DFT results

Compound & Case & Method & Remark & ΔBE(Hf 4f7/2) vs. the substrate peak [eV] \\
\hline
aminated monoclinic HfO$_{2}$(001) with 3.8 × 10¹⁴ cm⁻² bridging NH$_{2}$ and 3.8 × 10¹⁴ cm⁻² bridging OH & surface Hf atom (bonded to 6 O; 1.7 Å below the adsorbate-free surface's top heavy atom) beside reacted Sn(NMe2)4 (turned into C8H25N4Sn (with H from the slab, on Hf and N)), surface concentration Γ = 0.95 nm⁻² & PBEsol ΔSCF on r²SCAN+rVV10 geometries & its lab check passed, but had no case like this; the surface is metastable, as it has a lower form; other products may be lower; less sure for a transition metal in a compound & -0.43 \\